Calculated properties

reaction Mo(CO)6* + O* → Mo(CO)5* + CO2* on the Mo(110) surface | r2SCAN+rVV10//rev-vdW-DF2 (remark: this method puts whole depositions too far uphill) | energy change of the surface reaction, each species adsorbed on its own: 0.20 eV
α-cristobalite SiO2(101) with 4.9 Q3 silanols (single Si-OH) per nm², reaction O-MoCl4* + AlEt3 → O-MoEtCl3* + AlEt2Cl (ligand swap with a co-reactant; following O-H* + MoCl5 → O-MoCl4* + HCl; the grafted Mo is bonded to one O of the surface), 1.63 nm² slab cell | rev-vdW-DF2//r2SCAN+rVV10 (remark: not checked against measurements) | reaction energy from separated reactants to separated products: -0.87 eV | energy of the separated products relative to the separated reactants, at the best site found: -0.94 eV | reaction energy excluding product desorption (separated reactants to adsorbed products): -2.03 eV | desorption energy E_des (gaseous product): 1.16 eV
reaction Ru(CH2CHCHCH2)(PhEt)* + O* → Ru(PhEt)* + CH2CHCHCH2O* on Ru(10-15), PhEt: ethylbenzene | r2SCAN+rVV10//rev-vdW-DF2 (remark: this method puts whole depositions too far uphill) | energy change of the surface reaction, each species adsorbed on its own: -0.86 eV
the reaction AlCl3* → AlCl2* + Cl* on Al-terminated γ-TiAl(110) | RPBE//rev-vdW-DF2 (remark: this method puts whole depositions too far uphill) | energy change of the surface reaction, each species adsorbed on its own: 0.14 eV